First-principles data

Calculations on perovskite potassium nickel trifluoride with DFT-PBE yield a theoretical density of 3.84 g cm⁻³, an energy above the lowest-energy combination of other phases of -23 meV/atom and an E_coh of 4.02 eV per atom. Experimentally, KNiF3 (Pm-3m) has a density of 3.99 g/cm³ (perovskite).